Crystal, Space group, Case, Functional, Remark, log₁₀ cv for 50% Cl trapping at 100 °C (cv in vacancies per host atom), log₁₀ cv for 50% Cl trapping at 400 °C (cv in vacancies per host atom), log₁₀ cv for 50% Cl trapping at 800 °C (cv in vacancies per host atom)
Nb4N3, I4/mmm, "Cl trapped at a vacancy of Nb, the lowest of the inequivalent Nb sites", PBEsol on rescaled r²SCAN geometries, not checked against measurements, -37.1, -21.0, -13.6